First-principles data

Formula	System	Theory	Remark	Result
orthorhombic Hf0.5Zr0.5O2 thin film between (111)-oriented TiN electrodes	O atom (bonded to 2 Hf at 2.06 to 2.11 Å and 1 Zr at 2.07 Å; 2.4 Å from the defect's centre; 3.6 Å into the orthorhombic Hf0.5Zr0.5O2 from the electrode's outer plane that the polarization points away from) at F on O's site (1.4 Å outside the electrode's outer plane that the polarization points away from) in a stack	r2SCAN ΔSCF	atoms' shifts narrowly missed their lab check; one small model of the interface; atoms move off their sites; the stack's own moments are left out; the oxide's binding energies are probably too high	core-level O 1s binding energy (from the Fermi level, calibrated to one measured line) 531.18 eV
C on O's site with added H near the interface of amorphous Al2O3 on amorphous InGaZnO4	6.9 Å into the amorphous InGaZnO4 from interface 1	TASK	one site in one model; shallow levels aren't counted; the passivant doesn't stay bonded at the defect; includes a wider rearrangement of the stack; its depth differs with its charge	stable charge across the gap of amorphous InGaZnO4 7 e
SiMeCl3 adsorbed on bare monoclinic HfO2(-111)	molecular adsorption, coverage 0.76 nm⁻²	r2SCAN+rVV10	not checked against measurements; at best metastable, as a reacted form is lower in r2SCAN+rVV10	adsorption energy (negative if bound) -1.56 eV
a-In–Ga–Zn–O with cation ratio In:Ga:Zn = 2:1:1	In atom (bonded to 6 O; to 5 O without the defect; 3.64 Å from the defect) at an O vacancy with one H 2.6 Å away (charge -1; as H on metal; the missing O was bonded to 1 In, 1 Ga and 2 Zn; the metals nearest to the vacant site are Ga at 1.6 Å, In at 1.7 Å, Zn at 2.2 Å, Zn at 2.3 Å and Zn at 3.6 Å)	DFT-r2SCAN	not checked against measurements; a learned potential made the glass; metals trap two of the electrons, and in HSE06 such forms are almost never as stable as charge +1; without the cell's charged background, about 0.2 eV higher per unit of positive charge; with the core hole its sign may differ	initial-state In 1s binding-energy shift (relative to its element's mean in the defect-free film) 0.07 eV; initial-state In 1s binding-energy shift (relative to the same atom without the defect) -0.17 eV
threefold-coordinated Ge atom with one dangling bond and three Ge neighbours, near the interface between GeO2 and Ge(001)	0.9 Å into the Ge from interface 1, total charge 0, reaction: Ge-F + H2O → Ge-OH + HF	RPBE + transition-state theory with a kT/h prefactor	one path at one site in one model; HSE06 and r2SCAN have different tops; not checked against measurements	log10 of the zero-point-corrected forward rate per second (at 125 °C) 3.0; log10 of the zero-point-corrected forward rate per second (at 400 °C) 7.3; log10 of the zero-point-corrected reverse rate per second (at 125 °C) 4.1; log10 of the zero-point-corrected reverse rate per second (at 400 °C) 8.0
Pca2₁ ZrO2 with 6.25% Sn on the cation sites	film orientation (111), biaxial strain 0%, one Zr30Sn2O64 SQS, switching path: uniform, via tetragonal	DFT-PBEsol	not checked against measurements	switching barrier 37.6 meV per formula unit; energy of the reversed state relative to the start, with the dopants left in place 0.9 meV per formula unit; spontaneous polarization (half the charge switched along c) 52.5 μC/cm²
homogeneous gas-phase protolytic reaction between Sn(CH3)4 and N2H4 producing Sn(NH2NH)(CH3)3 and CH4	-	r2SCAN-D4//ωB97X-D3(BJ)	-	reaction enthalpy at 298 K -26.7 kJ/mol
sinoite (disilicon dinitride oxide)	Cu(Si), total spin moment of 4 μB in the +1 charge state and 3 μB in the 0 charge state	DFT-r2SCAN	one charge would lose its carrier to a band; from an extrapolated curve; such barriers missed their lab check, and real ones can be far lower	Marcus capture barrier (hole capture at charge 0) 0.19 eV